formula & symmetry & case & method & remark & result & measured \\
\hline
CoRu5Sn6 & C2/m & +2.4% (001) biaxial strain & GGA-PBEsol & - & calculated Eg 0.00 eV & - \\
Ir5Fe & Pm & at 4 GPa & MACE-MPA-0 (machine-learned potential) & - & mean atomic volume 13.9 A^3/atom & - \\
CoPt2Ni8 & C2/m & +1% (010) biaxial strain & HSE & - & DOS within ~0.4 eV of EF 0.341 states/eV per atom; spin polarization near EF -36.31 %; largest single-site spin moment (m_max) 2.168 μB & - \\
HgB4O7 & Cmcm & - & GGA-PBEsol & - & calculated Eg 3.12 eV & - \\
Sc2Ir3PdSi4 & P-4m2 & - & vdW-DF3-opt2 & - & DOS within ~0.2 eV of EF 0.424 states/eV per atom & - \\
K2BaIrO4 & I-4m2 & - & optPBE-vdW & - & largest single-site spin moment (m_max) 1.578 μB & - \\
C3H5AuClN & P21/m & - & r2SCAN+rVV10 & doubtful: it includes the strain energy of another functional's geometry & ΔHf -0.13 eV/atom & - \\
ordered Cs0.5K2.5As & P3m1 & - & PET-OMAD-S (machine-learned potential) & without LO-TO splitting & maximum zone-center phonon frequency (no LO-TO splitting) 136 cm-1 & - \\
ZrIr2Pd & P4/mmm & - & OFR2 & - & ΔHf -0.72 eV/atom & - \\
CdMg3Se2Te2 & R3m & - & MACE-MPA-0 (machine-learned potential) & - & ΔHf -0.92 eV/atom & - \\
C16H10O4S10 & P-1 & at 1 GPa & MGGAC & - & calculated minimum direct band gap 1.016 eV & - \\
germanium monoselenide (GeSe) & Pm-3m & - & SCAN+rVV10 & - & ΔHf 0.23 eV/atom & GeSe (Pnma): formation enthalpy -50.3 kJ/mol, or -0.26066 eV/atom (298.15 K) \\
Ag3AsO3 & R3c & -0.75% (0001) biaxial strain & MACE-MPA-0+D3(BJ) (machine-learned potential) & - & mean atomic volume 13.8 A^3/atom & - \\
CaTiPb2O6 & P4mm & -0.75% (001) biaxial strain & r²SCAN & - & mean atomic volume 14.2 A^3/atom & - \\
CrMoP2 & P-3m1 & - & HSE & - & DOS within ~0.4 eV of EF 0.318 states/eV per atom & - \\
Ag5Sn2 & P-1 & - & vdW-DF-cx & doubtful: it includes the strain energy of another functional's geometry & ΔHf 0.03 eV/atom & - \\